First-principles data

Within r²SCAN, Mo2 Sc5 [C2/m] is found to have a rigidity modulus of 18 GPa and an elastic modulus of 50 GPa.

KTbGeS4 [P21] was studied in r²SCAN, where its heat of formation equals -1.47 eV per atom.